Simulation summary

When the As-doped a-Ti0.62(Si,Ge)0.38/Si0.5Ge0.5 interface (sample 3, dopant on Si site 1 in layer 1, coordination 3 Ti + 2 Ge + 1 Si) is calculated with a tunnelling model on HSE06 with spin–orbit coupling, the decimal logarithm of the specific contact resistivity in ohm cm² is -8.83.
When Ga substituting for Si on the film side of the interface between Si and amorphous Ti0.50Si0.50 (sample 8, site 13, coordinated by 6 Ti and 1 Si) is calculated with a tunnelling model on HSE06 with spin–orbit coupling, the decimal logarithm of the specific contact resistivity in ohm cm² is -8.60.
We ran a tunnelling model on HSE06 with spin–orbit coupling on the boron dopant replacing silicon at site 1 of atomic plane 5 (coordinated by 4 Si) at the interface between silicon and amorphous Ti0.50Si0.50, sample 26 and found that its decimal logarithm of the specific contact resistivity in ohm cm² is -9.20.
When Ga_Ge at the a-Ti0.50(Si,Ge)0.50/Si0.5Ge0.5 contact (plane 5, site 3, 1 Ge + 3 Si neighbours, sample 13) is calculated with a tunnelling model on HSE06 with spin–orbit coupling, the decimal logarithm of the specific contact resistivity in ohm cm² is -9.34.